Computed values

Task: estimate the r2SCAN meta-GGA result for InGa₃NP₂As [Pmm2, No. 25] ((001) in-plane biaxial strain of +1.5%) (remark: without LO-TO splitting).
Answer: highest phonon wavenumber at q = 0 (without LO–TO splitting) 550 cm⁻¹

Task: estimate the r2SCAN meta-GGA result for V₂TaSn [Cmcm, No. 63] ((001) in-plane biaxial strain of -2.25%).
Answer: mean atomic volume 16 Å³/atom

Q: What does r2SCAN+rVV10+SOC give for Hg2ZnSeTe2 [Imm2] (at 3 GPa)?
A: The mean atomic volume is 29 Å³/atom.

Task: estimate the HSE06 hybrid DFT result for Ti₂GeO₆ [P-31m, No. 162] (lattice fixed to that of Ti₂SnO₆).
Answer: avg. NN distance rNN 1.990 Å and mean Ge-site bond distance (CN = 6) 2.005 Å